[r²SCAN] orthorhombic Sr2CaNAs in #74, P-for-As substitution (PAs), site fraction 1/8: theoretical widest gap near the Fermi level = 0.755 eV, theoretical gap between filled and empty levels = 0.755 eV
[r²SCAN] monoclinic CoPt2Ni3 in #8: net magnetic moment = 0.8 μB/atom
[r²SCAN] MgY3Pd2CuAl2 in Amm2: density of states within about 0.2 eV of the Fermi level = 0.580 states/eV per atom
[DD-PBE0] tetragonal CsNaSe in #129: theoretical widest gap near the Fermi level = 3.776 eV, theoretical gap between filled and empty levels = 3.776 eV